DFT results

| Crystal | Space group | Method | Result |
|---|---|---|---|
| Sr3P3N7 | P2/c | r²SCAN | me* at 7° from the ab-plane normal 1.5 m0; electron effective mass along the b axis 1.9 m0; electron mass 7° off the a-axis 2.3 m0 |
| copper(I) orthovanadate | I-42m | r²SCAN | effective mass of conduction electrons within the a–b plane 0.62 m0; electron effective mass along c 0.59 m0 |
| magnesium cobalt chromium sulfide (Mg2CoCr3S8) | R-3m | r²SCAN | effective mass of conduction electrons within the a–b plane 0.82 m0; electron effective mass along c 0.58 m0 |
| nickel manganese chloride (NiMn2Cl6) | C2/m | r2SCAN+U+rVV10 | electron effective mass along the b axis 2.5 m0; effective mass mn* for electrons 2° away from the c axis 30 m0 |
| KTb(C2O4)(SO4)·H2O | P21/c | r2SCAN+rVV10 | electron effective mass along the b axis 1.7 m0; electron effective mass m* along a direction tilted 8° from the reciprocal axis a* 10 m0; effective mass mn* for electrons 8° away from the c axis 12 m0 |
| C49H26 | P1 | r2SCAN+rVV10 | electron effective mass at 3° from [10−1] 1.4 m0; electron effective mass at 19° from [1−10] 20 m0 |
| C24H18N4 | P-1 | r2SCAN+rVV10 | electron effective mass at 11° from [110] 1.4 m0; electron effective mass at 4° from [1−10] 3.9 m0 |
| strontium yttrium silver sulfide (SrYAgS3) | Cmcm | r²SCAN | me*[100] 0.47 m0; electron effective mass along the b axis 1.1 m0; electron effective mass along c 1.3 m0 |
| ZnC6H2O4N2·2H2O | P-1 | r2SCAN+rVV10 | electron effective mass at 18° from [1−1−1] 1.2 m0; electron effective mass at 19° from [111] 2.8 m0; electron effective mass at 19° from [01−1] 3.2 m0 |
| Ti3Ni4Bi2Sb2 | I-42m | r²SCAN | effective mass of conduction electrons within the a–b plane 1.9 m0; electron effective mass along c 0.69 m0 |
| TiCaGeO5 | C2/c | r²SCAN | effective mass mn* for electrons 3° away from the c axis 0.74 m0; electron effective mass along the b axis 2.0 m0; electron effective mass m* along a direction tilted 3° from the reciprocal axis a* 2.1 m0 |
| sodium zirconium vanadium oxide (NaZr2V3O12) | R-3c | r²SCAN | effective mass of conduction electrons within the a–b plane 2.9 m0; electron effective mass along c 3.0 m0 |
| strontium iron fluoride (SrFe2F6) | C2/m | r2SCAN+U | electron effective mass m* along a direction tilted 17° from the reciprocal axis a* 0.53 m0; electron effective mass along the b axis 0.54 m0; effective mass mn* for electrons 17° away from the c axis 0.57 m0 |
| C4H12CoN2O6S2 | P21/c | r2SCAN+rVV10 | me*[100] 24 m0 |
| Mg2MnP2O8 | P2_1/c | r2SCAN+U | electron effective mass along the b axis 0.50 m0; effective mass mn* for electrons 18° away from the c axis 0.51 m0; electron effective mass m* along a direction tilted 18° from the reciprocal axis a* 0.52 m0 |
| calcium nickel carbide (Ca2NiC4) | Ibam | r²SCAN | electron effective mass along c 0.19 m0; me*[100] 0.90 m0; electron effective mass along the b axis 3.6 m0 |
| sodium silver palladium oxide (Na4AgPd3O8) | C2/m | r²SCAN | electron effective mass along the b axis 5.8 m0; electron effective mass m* along a direction tilted 15° from the reciprocal axis a* 22 m0 |
| BaSiAs2O8 | C2/m | r²SCAN | electron effective mass along the b axis 0.42 m0; electron effective mass m* along a direction tilted 9° from the reciprocal axis a* 0.52 m0; effective mass mn* for electrons 9° away from the c axis 0.56 m0 |
| CaIrVO6 | C2/c | r²SCAN | electron effective mass along the b axis 3.7 m0; me* at 15° from the ab-plane normal 7.2 m0; electron mass 15° off the a-axis 10 m0 |
| magnesium tantalum fluoride (MgTaF6) | P-1 | r²SCAN | electron effective mass at 26° from [10−1] 18 m0; electron effective mass at 7° from [1−10] 41 m0 |
| lithium barium copper phosphide (LiBa2CuP2) | P-6m2 | r²SCAN | effective mass of conduction electrons within the a–b plane 0.48 m0; electron effective mass along c 1.1 m0 |
| K4LaPu3O12 | I4/mmm | r²SCAN | effective mass of conduction electrons within the a–b plane 4.4 m0 |
| K2PbO3 | Cmc21 | r²SCAN | electron effective mass along c 0.40 m0; me*[100] 0.64 m0; electron effective mass along the b axis 0.64 m0 |
| copper cadmium tin sulfide (Cu2CdSn3S8) | R-3m | r²SCAN | effective mass of conduction electrons within the a–b plane 0.19 m0; electron effective mass along c 0.33 m0 |